Calculated properties

MgAg2SnSe4 [#82], point defect Ga_Sn, 1-in-4 replacement
functional: MACE-MPA-0 (machine-learned potential)
substitution energy E_sub: -0.3 eV

tetragonal BaTiO3 [P4mm], Sr substituting for Ba, 1 in 8
functional: MACE-MPA-0 (machine-learned potential)
substitution energy E_sub: -0.3 eV

In5Al2N3As4 [#160], point defect Sn_In (site 5 of 5), 1-in-15 replacement
functional: PET-MAD-S 1.6 (machine-learned potential)
substitution energy E_sub: 0.3 eV

Ti3NiS6 [#163], point defect Sn_Ni, 1-in-4 replacement
functional: HSE
substitution energy E_sub: 0.1 eV

Cr3Si-type Ti3Pt, point defect Si_Pt, 1-in-8 replacement
functional: PET-OMAD-S (machine-learned potential)
substitution energy E_sub: 0.7 eV

beta-GaS [P63/mmc], B substituting for Ga, 1 in 16
functional: MACE-MPA-0+D3(BJ) (machine-learned potential)
substitution energy E_sub: 1.7 eV

Ti2Cr2GaS8 [#44], point defect P_S (next to 2 Cr, 1 Ga and 1 Ti), 1-in-16 replacement
functional: HSE
remark: doubtful: it includes the strain energy of another functional's geometry
substitution energy E_sub: 1.7 eV

Ba3CaRu2O9 [#164], point defect Hf_Ba (site 1 of 2), 1-in-6 replacement
functional: GGA-PBEsol
substitution energy E_sub: -0.2 eV